Calculated properties

amorphous HfO2 between TiN(001) electrodes with 5.2 more O per nm², Hf atom (bonded to 7 O at 2.05 to 2.40 Å; 2.5 Å from the defect's centre; 3.5 Å into the amorphous HfO2 from the electrode's outer plane) at an O vacancy (2.1 Å into the amorphous HfO2 from the electrode's outer plane) in a stack
functional: r²SCAN
remark: one small model of the interface; the stack has a lower, rebuilt form
q_Bader(Hf) in the ground state: 2.72 e
change in the atom's electron count on creating its core hole, for bands within about 1 eV of the Fermi level: 0.35